Computed values

SnRbCsBr2Cl4 in I-4m2, No. 119; DFT (LDA); mean electron mass: 0.34 electron masses
GeSi2O6 in C222, No. 21; WC; mean electron mass: 1.64 electron masses
Ag2LiBr3 in Cmmm, No. 65; WC; mean electron mass: 0.21 electron masses
3R-MoS2 in R3m, No. 160; DFT (LDA); mean electron mass: 0.61 electron masses [measured: MoS2 (P63/mmc): electron mass 0.85 m_e (approximate, electron-doped surface layer, density of order 1e13 cm-2, ARPES)]
NaBiZrTiO6 in Cm; DFT-PBE (remark: doubtful); mean electron mass: 2.45 electron masses
BiSbN2F2 in C2/c, No. 15; DFT (LDA); mean electron mass: 0.83 electron masses
Sb2Te3 in R-3m, sheet, 2 layers; revPBE+D3(BJ); mean electron mass: 0.09 electron masses
ordered W0.5Mo0.5O3 in Pm, No. 6; DFT-PBE (remark: doubtful); mean electron mass: 0.75 electron masses
In2TeS in Pmn21; RPBE (remark: doubtful: the k-points may have missed a band edge, or a crossing of bands); mean electron mass: 0.24 electron masses
Sn3GeSi8 in C2, No. 5; DFT-r2SCAN; mean electron mass: 0.28 electron masses
ordered MoS1.5Se0.5 in Pm, No. 6; rVV10 (remark: doubtful); mean electron mass: 0.70 electron masses
monoclinic InGaO3 in C2/m; TPSS; mean electron mass: 0.18 electron masses